Simulation summary

ωB97M-V/SMD//B3LYP-D4 gives the second transition state in the aqueous cleavage of the B-O bond of B(OH)2-OSi(OH)3 (a cluster model of borosilicate glass) by H3PO4 with H3O⁺ (3 further explicit waters, etchant at 1 mol/L, its parts already together, associative path; at this point: H transfer) a B-O Wiberg bond order (bond to the leaving group) of 0.65, a charge of the central B in Knizia's intrinsic atomic orbital scheme of 0.89 e and an IAO partial charge of the leaving oxygen atom of -0.81 e.

ωB97M-V/SMD//B3LYP-D4 gives the first transition state in the aqueous cleavage of the B-O bond of B(OH)2-OPO(OH)2 (a cluster model of borophosphosilicate glass) by F⁻ (3 further explicit waters, etchant at 1 mol/L, associative path; at this point: B-F forms and H transfer) a B-O Wiberg bond order (bond to the leaving group) of 0.81, a charge of the central B in Knizia's intrinsic atomic orbital scheme of 0.93 e, an IAO partial charge of the leaving oxygen atom of -0.85 e and a WBI(B–F, forming) of 0.25.

ωB97M-V/SMD//B3LYP-D4 gives the third saddle point along the reaction path for B–O bond rupture by HF in water-solvated B(OH)2-OB(OH)2 (cluster model for B2O3) (3 further explicit waters, etchant at 1 mol/L, associative path; at this point: B-O breaks) a B-O Wiberg bond order (bond to the leaving group) of 0.27, a charge of the central B in Knizia's intrinsic atomic orbital scheme of 1.01 e and an IAO partial charge of the leaving oxygen atom of -0.69 e.

ωB97M-V/SMD//B3LYP-D4 gives the first transition state in the aqueous cleavage of the B-O bond of B(OH)2-OSi(OH)3 (a cluster model of borosilicate glass) by OH⁻ with N(CH3)4⁺ (3 further explicit waters, etchant at 1 mol/L, its parts already together, associative path; at this point: B-O forms and H transfer) a B-O Wiberg bond order (bond to the leaving group) of 0.90, a charge of the central B in Knizia's intrinsic atomic orbital scheme of 0.90 e, an IAO partial charge of the leaving oxygen atom of -0.89 e and a WBI(B–O, forming) of 0.32.

ωB97M-V/SMD//B3LYP-D4 predicts that the third transition state in the aqueous cleavage of the B-O bond of B(OH)2-OPO(OH)2 (a cluster model of borophosphosilicate glass) by water (helped by H3PO4) (3 further explicit waters, etchant at 1 mol/L, associative path; at this point: B-O breaks) has a B-O Wiberg bond order (bond to the leaving group) of 0.35, a charge of the central B in Knizia's intrinsic atomic orbital scheme of 0.92 e and an IAO partial charge of the leaving oxygen atom of -0.92 e.

ωB97M-V/SMD//B3LYP-D4 predicts that the second intermediate in the aqueous cleavage of the B-O bond of B(OH)2-OSi(OH)3 (a cluster model of borosilicate glass) by water (helped by NH4⁺) (3 further explicit waters, etchant at 1 mol/L, associative path; at this point: adduct) has a B-O Wiberg bond order (bond to the leaving group) of 0.71, a charge of the central B in Knizia's intrinsic atomic orbital scheme of 0.88 e and an IAO partial charge of the leaving oxygen atom of -0.91 e.

ωB97M-V/SMD//B3LYP-D4 gives the second intermediate in the aqueous cleavage of the B-O bond of B(OH)F-OSi(OH)3 (a cluster model of borosilicate glass) by water (helped by H3PO4) (3 further explicit waters, etchant at 1 mol/L, associative path; at this point: adduct) a B-O Wiberg bond order (bond to the leaving group) of 0.72, a charge of the central B in Knizia's intrinsic atomic orbital scheme of 0.95 e and an IAO partial charge of the leaving oxygen atom of -0.89 e.

ωB97M-V/SMD//B3LYP-D4 gives the intermediate in the aqueous cleavage of the B-O bond of B(OH)2-OB(OH)2 (a cluster model of B2O3) by water (helped by H3PO4) (3 further explicit waters, etchant at 1 mol/L, associative path; at this point: adduct) a B-O Wiberg bond order (bond to the leaving group) of 0.72, a charge of the central B in Knizia's intrinsic atomic orbital scheme of 0.91 e and an IAO partial charge of the leaving oxygen atom of -0.72 e.

ωB97M-V/SMD//B3LYP-D4 predicts that the third transition state in the aqueous cleavage of the B-O bond of B(OH)2-OSi(OH)3 (a cluster model of borosilicate glass) by water (helped by NH4⁺) (3 further explicit waters, etchant at 1 mol/L, associative path; at this point: B-O breaks and H transfer) has a B-O Wiberg bond order (bond to the leaving group) of 0.55, a charge of the central B in Knizia's intrinsic atomic orbital scheme of 0.89 e and an IAO partial charge of the leaving oxygen atom of -0.85 e.

ωB97M-V/SMD//B3LYP-D4 predicts that the third transition state in the aqueous cleavage of the B-O bond of B(OH)2-OSi(OH)3 (a cluster model of borosilicate glass) by water (helped by acetic acid) (3 further explicit waters, etchant at 1 mol/L, associative path; at this point: B-O breaks) has a B-O Wiberg bond order (bond to the leaving group) of 0.39, a charge of the central B in Knizia's intrinsic atomic orbital scheme of 0.90 e and an IAO partial charge of the leaving oxygen atom of -0.80 e.

ωB97M-V/SMD//B3LYP-D4 gives the intermediate in the aqueous cleavage of the B-O bond of B(OH)2-OSi(OH)3 (a cluster model of borosilicate glass) by F⁻ (3 further explicit waters, etchant at 1 mol/L, associative path; at this point: adduct) a B-O Wiberg bond order (bond to the leaving group) of 0.79, a charge of the central B in Knizia's intrinsic atomic orbital scheme of 0.94 e, an IAO partial charge of the leaving oxygen atom of -0.92 e and a B-F WBO (newly formed bond) of 0.68.

ωB97M-V/SMD//B3LYP-D4 predicts that the first intermediate in the aqueous cleavage of the B-O bond of B(OH)2-OSi(OH)3 (a cluster model of borosilicate glass) by two HF (3 further explicit waters, etchant at 1 mol/L, its parts already together, associative path; at this point: adduct) has a B-O Wiberg bond order (bond to the leaving group) of 0.80, a charge of the central B in Knizia's intrinsic atomic orbital scheme of 0.95 e, an IAO partial charge of the leaving oxygen atom of -0.90 e and a B-F WBO (newly formed bond) of 0.70.

ωB97M-V/SMD//B3LYP-D4 gives the first intermediate in the aqueous cleavage of the B-O bond of B(OH)2-OSi(OH)3 (a cluster model of borosilicate glass) by H2SO4 (3 further explicit waters, etchant at 1 mol/L, its parts already together, associative path; at this point: adduct) a B-O Wiberg bond order (bond to the leaving group) of 0.86, a charge of the central B in Knizia's intrinsic atomic orbital scheme of 0.90 e and an IAO partial charge of the leaving oxygen atom of -0.88 e.

ωB97M-V/SMD//B3LYP-D4 predicts that the first transition state in the aqueous cleavage of the B-O bond of B(OH)2-OSi(OH)3 (a cluster model of borosilicate glass) by NH2O⁻ (3 further explicit waters, etchant at 1 mol/L, associative path; at this point: B-O forms) has a B-O Wiberg bond order (bond to the leaving group) of 0.92, a charge of the central B in Knizia's intrinsic atomic orbital scheme of 0.90 e, an IAO partial charge of the leaving oxygen atom of -0.89 e and a WBI(B–O, forming) of 0.21.

ωB97M-V/SMD//B3LYP-D4 predicts that the first transition state in the aqueous cleavage of the B-O bond of [B(OH)3-OSiH3]⁻ (a cluster model of borosilicate glass) by HF2⁻ (3 further explicit waters, etchant at 1 mol/L, dissociative path; at this point: B-O breaks and H transfer) (remark: continuum solvation is poor at so high a charge) has a B-O Wiberg bond order (bond to the leaving group) of 0.36, a charge of the central B in Knizia's intrinsic atomic orbital scheme of 0.87 e and an IAO partial charge of the leaving oxygen atom of -0.86 e.

ωB97M-V/SMD//B3LYP-D4 predicts that the second activated complex formed as F⁻ breaks the B–O bond of B(OH)2-OB(OH)2 (a cluster mimicking B2O3) in aqueous solution (3 further explicit waters, etchant at 1 mol/L, associative path; at this point: B-O breaks) has a B-O Wiberg bond order (bond to the leaving group) of 0.12, a charge of the central B in Knizia's intrinsic atomic orbital scheme of 1.01 e and an IAO partial charge of the leaving oxygen atom of -0.87 e.